formula  symmetry  case  theory  remark  result
tetragonal Ni4W  No. 87  -  r2SCAN  not checked against measurements  spin-summed Fermi surface area 25.2 Å⁻²; Fermi velocity averaged over the Fermi surface 2.70 ×10⁵ m/s; N(EF) 0.890 states/(eV atom)
gas-phase silylation reaction MoCl4 + Si2Cl6 → Mo(SiCl3)Cl3 + SiCl4  -  -  transition-state theory with Eckart tunneling on PBE0-D3(BJ)//ωB97X-D3(BJ)  not checked against measurements  log₁₀ of the rate coefficient in cm³ molecule⁻¹ s⁻¹ at 100 °C in the high-pressure limit -39.8; log₁₀ of the rate coefficient in cm³ molecule⁻¹ s⁻¹ at 200 °C in the high-pressure limit -34.6; log₁₀ of the rate coefficient in cm³ molecule⁻¹ s⁻¹ at 300 °C in the high-pressure limit -31.2; log₁₀ of the rate coefficient in cm³ molecule⁻¹ s⁻¹ at 400 °C in the high-pressure limit -28.8
InGaZnO4  P2/m  W on In's site next to a vacancy of Ga, Ga and Zn ordered in rows, charge -1, spin 1/2, on the In site with 6 O at a mean 2.19 Å, about C1 symmetry, nucleus: Ga with 5 O at 1.79 to 2.14 Å, 3.62 Å from the atom with the most spin  PBEsol on HSE06 geometries  sensitive to the k-mesh; the sign means little, as η is near 1  e²qQ/h for ⁶⁹Ga -38.2 MHz
α-cristobalite SiO2(101) with 4.9 single silanols per nm²  -  reaction O-Si(NMe2)3* + H2O → O-Si(NMe2)2(OH)* + HNMe2 (co-reactant's ligand exchange; following O-H* + Si(NMe2)4 → O-Si(NMe2)3* + HNMe2; the grafted Si is bonded to one O of the surface), 1.63 nm² cell  transition-state theory on HSE06-D3(BJ)//r2SCAN+rVV10 with a CCSD(T) cluster correction  r2SCAN+rVV10 missed its lab check on barriers  log_10 r for barrier crossing from the gas phase (r in s⁻¹ per unoccupied site, p = 1 Torr, T = 100 °C) -8.6; log_10 r for barrier crossing from the gas phase (r in s⁻¹ per unoccupied site, p = 1 Torr, T = 200 °C) -6.6; log_10 r for barrier crossing from the gas phase (r in s⁻¹ per unoccupied site, p = 1 Torr, T = 300 °C) -5.3; log_10 r for barrier crossing from the gas phase (r in s⁻¹ per unoccupied site, p = 1 Torr, T = 400 °C) -4.4; log10 of the rate constant (s⁻¹) for reaction from the adsorbed state at 100 °C -5.9; log10 of the rate constant (s⁻¹) for reaction from the adsorbed state at 200 °C -2.2
one Ta adatom on the Cu(110) surface biaxially compressed by 3%  -  -  RPBE  the same calculation in r2SCAN+rVV10 missed its lab check on metal adatoms; the adatom is metastable, as it's lower once it enters or rearranges the surface; the adatom is partly embedded, or the surface buckles under it  Eb of the adatom relative to the free atom (negative = bound) -4.955 eV
gas-phase reaction Sn(CH3)Cl3 + HCl → SnCl4 + CH4  -  -  transition-state theory with Eckart tunneling on ωB97M-V//ωB97X-D3(BJ)  this method missed its lab check on rates  log10(k∞/k_coll) at 100 °C -24.8; log10(k∞/k_coll) at 200 °C -20.5; log10(k∞/k_coll) at 300 °C -17.7; log10(k∞/k_coll) at 400 °C -15.7
fluorinated monoclinic HfO2(-111), with 18.3 F per nm²  -  reaction Hf(OCH3)3* + F* + Si(CH3)3(OCH3)(g) → Hf(OCH3)4* + SiF(CH3)3(g) at a top Hf atom (originally bonded to 6 F; already out on the surface, 6.3 Å from its lattice site), in a rebuilt form of the surface, 1.31 nm² cell  rev-vdW-DF2//r2SCAN+rVV10  not checked against measurements; includes a rearrangement of the surface; the surface has many rebuilt forms, and lower ones may exist; the surface is metastable, as it has a lower form  energy change on ligand uptake -0.27 eV
the reaction Rh(C2H4)2(Cp)* → Rh(C2H4)(Cp)* + C2H4* on Rh(211) precovered with 11.2 H per nm²  -  1.78 nm² cell  optB88-vdW//rev-vdW-DF2  the same calculation in rev-vdW-DF2 missed its lab check on clean surfaces' barriers; further bonds break past the saddle  Ea,app (from the gas-phase reactant) -2.03 eV